DFT results

PBEsol on r2SCAN+rVV10 geometries gives rock-salt MgO with 2 Be for Mg in 16 formula units (one quasi-random cell, (111) film clamped to the lattice of VN, space group P1, pseudocubic axes a ≤ b ≤ c) (remark: not checked against measurements) a mean Be Born charge Z* parallel to a of 1.97 e, a mean Born effective charge Z*bb of Be of 1.98 e, an average dynamical effective charge of beryllium in the c direction of 2.03 e, a mean Mg Born charge Z* parallel to a of 1.95 e, a mean Born effective charge Z*bb of Mg of 1.96 e and an average dynamical effective charge of magnesium in the c direction of 1.95 e. PBEsol on r2SCAN+rVV10 geometries predicts that rutile TiO₂ with 1 Ti replaced by Be and 1 oxygen vacancy in a supercell of 8 formula units (lowest arrangement found, stress-free, space group P1, the ideal rutile cell's axes a ≤ b) (remark: not checked against measurements) has a mean Be Born charge Z* parallel to a of 2.31 e, a mean Born effective charge Z*bb of Be of 1.69 e, an average dynamical effective charge of beryllium in the c direction of 2.61 e, a mean Ti Born charge Z* parallel to a of 5.39 e, a mean Born effective charge Z*bb of Ti of 5.38 e and an average dynamical effective charge of titanium in the c direction of 6.28 e. PBEsol on r2SCAN+rVV10 geometries gives rock-salt BeO (stress-free, space group Fm-3m, pseudocubic axes a ≤ b ≤ c) (remark: not checked against measurements; the rock-salt cell is probably only metastable; the structure is a saddle, not a minimum) a mean Be Born charge Z* parallel to a of 2.22 e, a mean Born effective charge Z*bb of Be of 2.22 e, an average dynamical effective charge of beryllium in the c direction of 2.22 e, a mean O Born charge Z* parallel to a of -2.22 e, a mean Born effective charge Z*bb of O of -2.22 e and an average dynamical effective charge of oxygen in the c direction of -2.22 e. PBEsol on r2SCAN+rVV10 geometries predicts that a rock-salt MgO supercell with 4 of its 16 Mg atoms replaced by Be (one quasi-random cell, (111) film at -1% biaxial strain, space group P1, pseudocubic axes a ≤ b ≤ c) (remark: not checked against measurements; for one orientation of the dopants) has a mean Be Born charge Z* parallel to a of 1.87 e, a mean Born effective charge Z*bb of Be of 1.89 e, an average dynamical effective charge of beryllium in the c direction of 1.85 e, a mean Mg Born charge Z* parallel to a of 1.97 e, a mean Born effective charge Z*bb of Mg of 1.97 e and an average dynamical effective charge of magnesium in the c direction of 1.98 e.